Calculated properties

GaGeO$_3$ in P$\bar{3}$1m by a search for hops corrected in HSE06 (with a learned potential, which alone relaxed some or all structures) -> HSE06 migration barrier of interstitial Cu along the lowest-energy path 0.221 eV
beta-ZnMoO$_4$ by a search for hops corrected in HSE06 (with a learned potential, which alone relaxed some or all structures) (remark: here with no correction for the supercell's size) -> HSE06 migration barrier of interstitial Cu along the lowest-energy path 0.218 eV